Calculated properties

## alpha-trisilicon tetranitride (P31c, trigonal), Cd incorporated on the Si sublattice (Cd_Si), Wyckoff position 6c, coordinated by 4 N at an average distance of 1.73 Å
DD-RSH-CAM results
remark: this charge state isn't settled
shortest Cd–N bond length, q = +1: 2.07 Å
off-center displacement of Cd (charge state +1): 0.04 Å
shortest Cd–N bond length, q = 0: 2.04 Å
off-center displacement of Cd (charge state 0): 0.04 Å
shortest Cd–N bond length, q = -1: 2.05 Å
off-center displacement of Cd (charge state -1): 0.07 Å